HSE06, as a correction to r2SCAN+U+rVV10 predicts that the trirutile-type Al2TeO6 (101) surface (remark: about 1.1 eV more on a face of like energy) has a HSE06 depth of the valence band maximum below the vacuum level of 8.22 eV and a depth of the HSE06 conduction band edge below the vacuum level at the most stable surface of 3.93 eV.
r2SCAN gives AuIr7N16 [P1] a magnetic moment of 0.00 μ_B/atom.
r2SCAN predicts that the Y2ZrCo2 (001) surface [Immm] has a work function φ of 2.50 eV.
r2SCAN predicts that Mn3FeAl4 [P4/mmm] has an average formation energy E_f for a vacancy set of 1.24 eV.
the study of a defect (r2SCAN, against HSE06's band edges) predicts that interstitial H in K2Te5 [C2/m] has a formation energy of the defect with the Fermi level at mid-gap, under growth conditions that favour it of 1.47 eV.
r2SCAN predicts that an Ag_i center in arsenopyrite-type iridium dinitride has a partial atomic volume of a single added Ag atom of 23.1 Å^3 and a ΔM_tot of the cell on adding one Ag atom of 0.85 Bohr magnetons.
r2SCAN predicts that Zr5Ge3C [P63/mcm] has a magnetic moment of 0.00 μ_B/atom.
LDA gives Ti5Sn3 [P6_3/mcm] a bulk modulus B of 124 GPa.